DFT results

crystal & symmetry & system & method & remark & result \\
\hline
quartz (silica) & P3221 & Ge–Cu defect pair (Ge_{Si}–Cu_{i}), charge +1, atom: Cu with 2 O at 1.92 Å, part of the defect & HSE06 ΔSCF on r2SCAN geometries & such values missed their lab check, which had only other elements & Cu 2p XPS chemical shift vs. interstitial Cu (q = +1) -0.12 eV \\
monoclinic HfO2 & P21/c & Lu on Hf's site next to interstitial Cu, charge -2, atom: Cu with 4 O at 1.96 to 2.38 Å, 4 Hf at 2.55 to 2.79 Å and 1 Lu at 2.60 Å, part of the defect & r2SCAN ΔSCF & such values missed their lab check, which had only other elements & Cu 2p XPS chemical shift vs. Cu on the Hf site (q = -3) 2.14 eV; initial-state term of ΔE_B(Cu 2p) (reference: Cu on the Hf site, defect charge -3) 2.78 eV; Cu 2p XPS shift due to final-state effects (referenced to copper substituting for hafnium in the -3 charge state) -0.64 eV \\